DFT results

Calculations on a free-standing (101) film of 6 cation layers cut from tetragonal (P42/nmc) HfO2 (indexed on a 3.6 × 3.6 × 5.2 Å cell, bare, doped with 1 Y for Hf and 1 interstitial H per 45 Å² cell, dopants in the outermost cation layer) with r2SCAN on r2SCAN+rVV10 geometries (remark: the same calculation in r2SCAN+rVV10 missed its lab check; the doped film is only metastable; the doped film is only metastable with the dopants in the middle) yield a segregation energy from the film's middle (negative if favorable) of -2.300 eV per Y.
Calculations on a free-standing (-111) film of 6 cation layers cut from monoclinic (P21/c) ZrO2 (bare, doped with 2 Y for Zr and 1 O vacancy per 44 Å² cell, dopants in the second cation layer) with r2SCAN on r2SCAN+rVV10 geometries (remark: the same calculation in r2SCAN+rVV10 missed its lab check) yield a segregation energy from the film's middle (negative if favorable) of -0.250 eV per Y.
Calculations on an isolated slab with 6 metal-atom layers built from bulk P21/c Hf0.5Zr0.5O2 in the (-111) orientation (Hf and Zr in alternate planes, bare, doped with 2 Y for Hf and 1 O vacancy per 44 Å² cell, dopants in the second cation layer) with PBEsol on r2SCAN+rVV10 geometries (remark: the same calculation in r2SCAN+rVV10 missed its lab check; includes a move of the O vacancy to the surface) yield a segregation energy from the film's middle (negative if favorable) of -0.507 eV per Y.